r²SCAN+U run on K4Ce3VO8 in R-3m, rhombohedral finished: plasma frequency = 0.28 eV, rms Fermi velocity = 0.24 ×10⁵ m/s, resistivity times mean free path = 200 ×10⁻¹⁶ Ω m², lowest plasma frequency = 0.05 eV, highest plasma frequency = 0.34 eV, resistivity times mean free path along best axis = 138 ×10⁻¹⁶ Ω m²
DFT (r2SCAN) run on Er5Ni2Te2 in Cmcm, orthorhombic finished: volume = 24.1 Å³ per atom
DFT (r2SCAN) run on Ag2Au9Ga in P4/mmm, tetragonal finished: states at Fermi level with spin-orbit coupling = 0.29 per eV per atom
r²SCAN shifted to the HSE06 gap run on TmSc3(BO3)4 in P-1 finished: refractive index at long wavelengths = 1.80, electronic permittivity = 3.23, refractive index at 589 nm = 1.82, birefringence at long wavelengths = 0.065, birefringence at 589 nm = 0.067, Abbe number = 55
DFT (r2SCAN) run on HoCo3Ga2 in P6/mmm finished: formation energy = -0.33 eV per atom
r²SCAN+rVV10 run on SeS in Fddd, orthorhombic finished: hole mass (along a) = 0.82 m_e, hole mass (along c) = 1.1 m_e, hole mass (along b) = 1.3 m_e
DFT (r2SCAN) run on ZrNiRhIr in Pmmm finished: colour CIELAB (L*) = 79, colour CIELAB (a*) = -2, colour CIELAB (b*) = -5, colour CIELAB (C*) = 6
hybrid DFT (HSE06) run on C30H48O in P1 finished: theoretical band gap = 5.06 eV
DFT (r2SCAN) run on La3Rh3Te4 in I-43d, cubic finished: permittivity at 633 nm (ε1) = 15, permittivity at 633 nm (ε2) = 15
DFT (r2SCAN) run on PtCuSi in Pnma, orthorhombic finished: interband ε2 (0.5 eV) = 51, interband ε2 (0.75 eV) = 41, interband ε2 (1 eV) = 32, interband ε2 (1.25 eV) = 22, interband ε2 (1.5 eV) = 20, interband ε2 (2 eV) = 17
DFT (r2SCAN) run on Ta2Rh3Zn in P-3m1, trigonal finished: states at Fermi level with spin-orbit coupling = 0.57 per eV per atom, cohesive energy with spin-orbit coupling = 5.89 eV/atom
r²SCAN+rVV10 run on RbAg2Cd2Cl7 in I4/mmm finished: volume = 25.0 Å³ per atom
DFT (r2SCAN) run on ScHfRhPt in F-43m, cubic finished: states at the Fermi level = 0.67 per eV per atom
r²SCAN+U+rVV10 run on FeI2 in C2/m, monoclinic finished: sizes of spin moments (with spin-orbit coupling, Fe) = 3.63 μB
DFT (r2SCAN) run on Na3NpF7 in Cm, monoclinic finished: distance to the next valence band of its spin = 0.03 eV, distance to the valence top of the other spin = 2.92 eV
r²SCAN+rVV10 run on AgPS3 in P42/mnm, tetragonal finished: nearest neighbours (P–S) = 2.01 Å, nearest neighbours (Ag–S) = 2.53 Å
DFT (r2SCAN) run on PrAu2Si2 in I4/mmm finished: formation energy = -0.66 eV per atom
DFT (r2SCAN) run on NaTlF4 in P4/mmm, tetragonal finished: theoretical band gap = 2.66 eV
DFT (r2SCAN) run on CrFePt6 in P4/mmm, tetragonal finished: bulk modulus = 240 GPa
r²SCAN+U run on Ra2MnWO6 in Fm-3m finished: volume = 14.5 Å³ per atom
DFT (r2SCAN) run on Y3Ru2Ag in P4/mmm, tetragonal finished: plasma frequency = 4.24 eV, rms Fermi velocity = 5.70 ×10⁵ m/s, resistivity times mean free path = 16.6 ×10⁻¹⁶ Ω m², lowest plasma frequency = 3.46 eV, highest plasma frequency = 5.47 eV, resistivity times mean free path along best axis = 10.2 ×10⁻¹⁶ Ω m²
DFT (r2SCAN) run on ScNbB4 in Immm finished: plasma frequency = 4.23 eV, rms Fermi velocity = 7.10 ×10⁵ m/s, resistivity times mean free path = 20.5 ×10⁻¹⁶ Ω m², lowest plasma frequency = 4.14 eV, highest plasma frequency = 4.32 eV, resistivity times mean free path along best axis = 20.0 ×10⁻¹⁶ Ω m²
DFT (r2SCAN) run on Sc3RhGa3Ge2 in P-62m, hexagonal finished: states at the Fermi level = 0.26 per eV per atom
DFT (r2SCAN) run on Fe4RhIr3 in Pmmm, orthorhombic finished: nearest neighbours (Fe–Ir) = 2.58 Å, nearest neighbours (Fe–Rh) = 2.58 Å